Calculated properties

Task: estimate the rev-vdW-DF2//r2SCAN+rVV10 result for the reaction Ru(PhEt)(Et-chd) → Ru(PhEt)* + Et-chd* (Ru(PhEt)(Et-chd) = (1-ethyl-1,4-cyclohexadiene)(ethylbenzene)ruthenium) at a full inhibitor layer of butanal (bound by butanal → C4H7O* + ½ H2; 3.8 per nm²), less one molecule per cell, on clean Ru(0001) (1.57 nm² supercell) (remark: not checked against measurements; from a constrained structure, not a true saddle; the inhibitors move aside, over an unknown barrier).
Answer: transition-state level, with the zero of energy at the separated reactants 1.25 eV, surface reaction barrier starting from the adsorbed state 2.02 eV and ΔETS = ETS(with inhibitor) − ETS(without inhibitor), best site on each surface 2.91 eV

Task: estimate the r2SCAN+rVV10 result for the reaction Hf(OiPr)4 → Hf(OiPr)3* + OiPr* (Hf(OiPr)4 = tetraisopropoxohafnium) at a full inhibitor layer of acetic acid (bound by AcOH → C2H3O2* + ½ H2; 7.4 per nm²), less one molecule per cell, on clean W(110) (1.48 nm² supercell) (remark: not checked against measurements; a higher saddle may lie on the way; the inhibitors move aside, over an unknown barrier).
Answer: transition-state level, with the zero of energy at the separated reactants 2.77 eV, surface reaction barrier starting from the adsorbed state 3.54 eV and ΔETS = ETS(with inhibitor) − ETS(without inhibitor), best site on each surface 6.25 eV

Q: What does r2SCAN+rVV10 give for the reaction Hf(NMe2)4 → C8H23HfN4* + H* (by C-H scission; Hf(NMe2)4 = tetrakis(dimethylamido)hafnium) at a full inhibitor layer of hexanethiol (bound by HexSH → C6H13S* + ½ H2; 6.1 per nm²) on clean Cu(111) (1.48 nm² supercell) (remark: not checked against measurements; a surface atom is drawn up, over an unknown barrier; an inhibitor lifts off the surface, over an unknown barrier; from a constrained structure, not a true saddle; includes a rearrangement of the surface)?
A: The transition-state level, with the zero of energy at the separated reactants is 3.90 eV and the surface reaction barrier starting from the adsorbed state is 4.38 eV.

Task: estimate the optB88-vdW//r2SCAN+rVV10 result for the reaction O-H* + Hf(NMe2)4 → O-Hf(NMe2)3* + HNMe2 (Hf(NMe2)4 = tetrakis(dimethylamido)hafnium) at a full inhibitor layer of butylphosphonic acid (bound by BuPO3H2 + OH* → PC4H10O3* + H2O; 0.7 per nm²) on methyl-terminated amorphous SiO2 with residual OH (2.8 Si-CH3 and 1.4 OH per nm²), a model of SiOCH (1.45 nm² supercell) (remark: not checked against measurements; one patch of a glass that a learned potential made; the slab may have a lower form; the top may be a constrained point on the way into the layer).
Answer: transition-state level, with the zero of energy at the separated reactants -0.63 eV